Calculated properties

According to PBE+D3(BJ), gamma-indium(II) selenide (+1% uniaxial strain along [0001]) has an energy relative to the unstrained cell of 0.265 meV/atom and a uniaxial stress, positive in tension of 0.289 GPa.
According to PBE, tetragonal ScSi2NbO8 [I-4m2, tetragonal] (+1.2% biaxial strain in the (001) plane) has an energy relative to the unstrained cell of 3.037 meV/atom and a mean in-plane stress, positive in tension of 3.909 GPa.